{"formula": "LiPdPtZn", "sg": "No. 139", "xc": "hybrid DFT (HSE06)", "calculated electronic band gap [eV]": 0.0}
{"formula": "MgPSe3", "sg": "No. 148", "xc": "TM", "calculated electronic band gap [eV]": 2.2}
{"formula": "hexagonal Sb2Te", "case": "under uniaxial strain of +1.5% in the [11-20] direction", "xc": "HSE06+D3(BJ)", "calculated electronic band gap [eV]": 0.0}
{"formula": "Al4As4GaSb", "sg": "No. 119", "xc": "BLYP", "calculated electronic band gap [eV]": 1.1}